Computed values

rVV10 predicts that AlBN2 (#38) (remark: doubtful: the cell and its end members may not have kept one structure) has a mixing energy relative to BN and AlN in the P-6m2 structure of 198.7 meV/atom. PBEsol+D3(BJ) predicts that AlBAs2 (P-4m2) (remark: doubtful) has an average high-frequency dielectric constant of 11.70 and a static refractive index n(0) averaged over directions of 3.421. DFT (PBE) gives ordered Ga0.5In0.5As0.125P0.375Sb0.5 (#156) a density of 5.060 g/cm3, a mean nearest-neighbour (NN) spacing of 2.531 angstrom, an a-axis lattice constant of 8.625 angstrom, a lattice constant c of 7.096 angstrom, a mean As–neighbor distance (4 nearest neighbors) of 2.636 angstrom and a mean P–neighbor distance (4 nearest neighbors) of 2.561 angstrom. DFT-LDA gives InSiGeNbO8 (#119) an average electron effective mass of 1.35 m0. DFT (PBEsol) gives a neutral Te vacancy (next to 2 Bi and 1 Sb) in a sheet of BiSbSeTe2 (20-atom cell) a distance between the outermost atomic planes of 7.081 angstrom, an average outward movement of the atoms coordinating the defect site of -0.094 angstrom and a largest displacement magnitude among host-lattice atoms of 0.233 angstrom. SevenNet-0 (machine-learned potential) predicts that Fe2Pt3Ni (P2/m) has a bulk modulus of 172 GPa. PET-OMat-S (machine-learned potential) gives ordered NiGe0.5Si0.5 (#26) (remark: without LO-TO splitting) a highest Γ-point phonon frequency of 363 cm^-1. When SiO2 (amorphous) is measured, the ionisation energy is 9.4 eV. HSE06@PBE gives a (110)-oriented surface of stishovite (silicon(IV) oxide) (#136) (film thickness 14.8 Å) a valence band maximum below the vacuum level of 9.26 eV.